## Ba2IrZnSe6 (Fm-3m)
DFT-PBEsol results
lowest q = 0 optical phonon frequency ν_opt (minus sign if imaginary): -76.80 cm-1

## Au2V (Immm, #71)
DFT-PBEsol results
remark: not the ground state
lowest q = 0 optical phonon frequency ν_opt (minus sign if imaginary): 117.3 cm-1